## ScFeGe(10-10) surface (space group P-62m)
DFT-r2SCAN results
workfunction: 3.13 eV

## Sc2Cr3O12 (space group P-3), (0001) surface
DFT-r2SCAN results
workfunction: 4.30 eV

## ZnSn$_{2}$Sb$_{2}$(1 1 1) surface (space group C2/m)
r2SCAN+rVV10 results
workfunction: 4.73 eV

## Mn$_{2}$Cu$_{3}$Ga(10-17) surface (space group R-3m)
DFT-r2SCAN results
workfunction: 4.24 eV